zinc-blende ZnS [F4̄3m] by Stillinger-Weber (force field) → longitudinal wave velocity of the polycrystalline aggregate 5.136 km/s, polycrystalline shear wave velocity 2.309 km/s, Debye temperature from elastic constants 286.8 K [observed: longitudinal speed of sound 5.38 km/s (sphalerite), transverse speed of sound 2.56 km/s (sphalerite, mean value for mineral), Debye temperature 339 K (zincblende, calorimetric, low-temperature limit)]
ZrTa [Cmmm] by DFT-PBEsol → longitudinal wave velocity of the polycrystalline aggregate 4.027 km/s, polycrystalline shear wave velocity 1.732 km/s, Debye temperature from elastic constants 216.7 K
cubic Ca₃PbS [Pm3̄m], at a pressure of 1 GPa by DFT-PBEsol (remark: doubtful: differences from other cells or methods may come from unequal k-meshes, smearings or other settings) → longitudinal wave velocity of the polycrystalline aggregate 4.511 km/s, polycrystalline shear wave velocity 2.700 km/s, Debye temperature from elastic constants 290.8 K
A15 Nb₃Si by PW91 → longitudinal wave velocity of the polycrystalline aggregate 6.172 km/s, polycrystalline shear wave velocity 3.233 km/s, Debye temperature from elastic constants 420.3 K [observed: Debye temperature 310 K (A15)]
zinc-blende cadmium sulfide by Stillinger-Weber (force field) → longitudinal wave velocity of the polycrystalline aggregate 4.913 km/s, polycrystalline shear wave velocity 2.937 km/s, Debye temperature from elastic constants 331.6 K [observed: CdS (hexagonal, P63mc): Debye temperature 215 K; CdS (wurtzite, P63mc): longitudinal speed of sound 4.24 km/s, transverse speed of sound 1.84 km/s]
cubic GaAs (gallium arsenide) [Pa3̄], fixed InAs cell by DFT-r2SCAN → longitudinal wave velocity of the polycrystalline aggregate 3.555 km/s, polycrystalline shear wave velocity 2.505 km/s, Debye temperature from elastic constants 272.8 K [observed: unstrained GaAs (F-43m): longitudinal speed of sound 5.2 km/s (293 K), transverse speed of sound 3.35 km/s (single crystal, 300 K, piezoelectrically active shear mode); unstrained GaAs (zincblende, F-43m): Debye temperature 344 K (300 K)]
InPt [Pm-3m], on the lattice of InRh by PET-OMat-S (machine-learned potential) → longitudinal wave velocity of the polycrystalline aggregate 4.011 km/s, polycrystalline shear wave velocity 1.574 km/s, Debye temperature from elastic constants 206.7 K
diamond cubic Si [Fd-3m], at 1.5 GPa by Tersoff (force field) → longitudinal wave velocity of the polycrystalline aggregate 8.559 km/s, polycrystalline shear wave velocity 4.678 km/s, Debye temperature from elastic constants 574.6 K [observed: Si (Fd-3m) at ambient pressure: longitudinal speed of sound 9.1 km/s, transverse speed of sound 5.84 km/s (approximate), Debye temperature 645 K (single crystal, 280 K)]